Calculated properties

formula, symmetry, measured, theory, result
NiGaTeO6, "P-31c, #163", -, r2SCAN+U, elastic stiffness C11 301 GPa; elastic stiffness C12 133 GPa; elastic stiffness C13 92.4 GPa; elastic stiffness C33 194 GPa; elastic stiffness C44 72.2 GPa; elastic stiffness C15 -7.6 GPa
Zn2Ga2Sn, "I4/mmm, #139", -, r2SCAN, average QTAIM atomic volume of Zn 16.1 Å^3; average QTAIM atomic volume of Ga 18.5 Å^3; average QTAIM atomic volume of Sn 25.2 Å^3
Sc2Ir2Ga, Immm, -, r2SCAN, reflectance at 450 nm 44 %; reflectance at 550 nm 40 %; reflectance at 633 nm 47 %; reflectance at 650 nm 48 %
Sc2SnSe4, C2/m, -, r2SCAN+rVV10, elastic stiffness C44 25.5 GPa; elastic stiffness C55 26.3 GPa; elastic stiffness C66 28.3 GPa; elastic stiffness C15 3.4 GPa; elastic stiffness C25 -2.4 GPa; elastic stiffness C35 0.7 GPa
SrF2, "P-62m, #189", "SrF2 (C1, Fm-3m): refractive index 1.442 (at 589 nm); SrF2 (fluorite, Fm-3m): electronic permittivity 2.07 (80 K)", r2SCAN shifted to the HSE06 gap, refractive index in the long-wavelength limit 1.51; electronic dielectric constant 2.27; index of refraction at 589 nm 1.51; double refraction at long wavelengths 0.008; optical anisotropy Δn (589 nm) 0.009; Abbe value 110
Cs2BaThSe4, "P2/m, #10", -, r2SCAN+rVV10, V/N 37 A^3/atom
PdRhGeO6, "P42nm, #102", -, r2SCAN shifted to the HSE06 gap, refractive index in the long-wavelength limit 3.27; electronic dielectric constant 10.7; index of refraction at 589 nm 2.26; double refraction at long wavelengths 0.169; optical anisotropy Δn (589 nm) 0.731; direct absorption onset at α = 1 μm⁻¹ 1.56 eV
V4W3Mo, Pmmm, -, r2SCAN, spectral position of the reflectivity minimum 410 nm; reflectivity at the dip 53 %